wurtzite Al0.67Sc0.33N(0001) thin-film capacitor with its top and bottom Mo(110) electrodes shorted together, 8 cation planes thick, ordered alloy with zigzag chains of the rarer cation, bcc Mo strained to fit the film, single domain, with 1/3 O added for each outermost cation at its top interface, polarized toward the top interface
functional: LDA on r2SCAN+rVV10 geometries
remark: not checked against measurements; an interface reacted
internal electric field along the film normal (positive along the polarization): 1.3 MV/cm

shorted metal-ferroelectric-metal structure of Pca2_1 Hf0.5Zr0.5O2(001) with Mo(110) as top and bottom electrodes, film of 8 cation layers, cation-ordered alloy, lattice-matched bcc Mo, sharp interfaces and one domain, cubic fluorite as the P = 0 reference, first metal plane of the top electrode made of Ta, P up, toward the top interface
functional: r2SCAN+rVV10
remark: not checked against measurements
internal electric field along the film normal (positive along the polarization): -2.0 MV/cm

wurtzite Al0.75Y0.25N(0001) sandwiched between short-circuited Co(0001) electrodes, monodomain film with 8 cation planes and abrupt contacts, chemically ordered with the minority cation in zigzag chains, lattice mismatch taken up by straining the hcp Co
functional: PBEsol on r2SCAN+rVV10 geometries
remark: not checked against measurements
internal electric field along the film normal (positive along the polarization): 1.4 MV/cm

slab of hexagonal wurtzite Ga0.67Sc0.33N(0001) in contact on both sides with the Zr-terminated surface of short-circuited ZrB2(0001) electrodes, 8 cation layers, ordered alloy with the minority cation in zigzag chains, AlB2-structure ZrB2 electrodes strained to the film's in-plane lattice, single domain
functional: LDA on r2SCAN+rVV10 geometries
remark: not checked against measurements; an interface reacted; carriers spilled into the film in r2SCAN+rVV10, so barriers and fields reflect a pinned band edge, not the interface
internal electric field along the film normal (positive along the polarization): 9.4 MV/cm